DFT results

Crystal	Symmetry	Functional	Result
YCrTaO6	P-31c	r2SCAN+U	d$_{NN}$(Cr–O) 1.92 Å; d$_{NN}$(Ta–O) 1.98 Å; d$_{NN}$(Y–O) 2.29 Å
Rb$_{4}$PoSe	P4/mmm	r2SCAN+rVV10	d$_{NN}$(Rb–Se) 3.52 Å; d$_{NN}$(Rb–Po) 3.68 Å
Sc-Zr-Pd compound Sc$_{2}$ZrPd$_{5}$	Pbam	r²SCAN	d$_{NN}$(Sc–Pd) 2.66 Å; d$_{NN}$(Zr–Pd) 2.73 Å; shortest Pd–Pd distance 2.78 Å
nickel niobium oxide NiNb$_{2}$O$_{6}$	P$\bar{1}$	r2SCAN+U	d$_{NN}$(Nb–O) 1.75 Å; d$_{NN}$(Ni–O) 1.96 Å
barium copper plutonium oxide BaCuPuO$_{5}$	C2/c	r²SCAN	d$_{NN}$(Cu–O) 1.98 Å; d$_{NN}$(Pu–O) 2.00 Å; d$_{NN}$(Ba–O) 2.60 Å
Tl$_{6}$SI$_{4}$	P4/mnc	r2SCAN+rVV10	d$_{NN}$(Tl–S) 2.89 Å; d$_{NN}$(Tl–I) 3.45 Å
Sb$_{4}$O$_{5}$F$_{2}$	P2$_{1}$	r2SCAN+rVV10	d$_{NN}$(Sb–O) 1.95 Å; d$_{NN}$(Sb–F) 2.05 Å
potassium lithium manganese arsenide K$_{2}$LiMnAs$_{2}$	Ibam	r2SCAN+rVV10	d$_{NN}$(Mn–As) 2.52 Å; d$_{NN}$(Li–As) 2.68 Å; d$_{NN}$(K–Li) 3.34 Å
hafnium titanium antimonide Hf$_{6}$TiSb$_{2}$	P$\bar{6}$2m	r²SCAN	d$_{NN}$(Hf–Ti) 2.68 Å; d$_{NN}$(Hf–Sb) 2.94 Å
MgPd8Sb2	Immm	r²SCAN	d$_{NN}$(Pd–Sb) 2.67 Å; d$_{NN}$(Mg–Pd) 2.72 Å
La-Mg-Pt compound LaMg$_{3}$Pt	P2$_{1}$/m	r²SCAN	d$_{NN}$(Mg–Pt) 2.74 Å; d$_{NN}$(La–Pt) 2.91 Å
AgGe$_{13}$Si$_{17}$P	Pm	r²SCAN	d$_{NN}$(Si–P) 2.20 Å; d$_{NN}$(Ge–P) 2.32 Å; shortest Si–Si distance 2.34 Å; d$_{NN}$(Ge–Si) 2.38 Å; d$_{NN}$(Ag–Si) 2.40 Å
nickel ruthenium phosphide NiRu$_{3}$P$_{4}$	Pm	r²SCAN	d$_{NN}$(Ru–P) 2.29 Å; d$_{NN}$(Ni–P) 2.30 Å
PaTl2Po3	C2/m	r2SCAN+rVV10	d$_{NN}$(Pa–Po) 3.16 Å; d$_{NN}$(Tl–Po) 3.37 Å
ordered Hf$_{0.5}$Zr$_{0.5}$Mo$_{2}$	F$\bar{4}$3m	r²SCAN	shortest Mo–Mo distance 2.68 Å; d$_{NN}$(Hf–Mo) 3.14 Å; d$_{NN}$(Zr–Mo) 3.14 Å
Ti$_{4}$Sn$_{2}$CN	P$\bar{3}$m1	r²SCAN	d$_{NN}$(Ti–N) 2.10 Å; d$_{NN}$(Ti–C) 2.14 Å; d$_{NN}$(Ti–Sn) 2.94 Å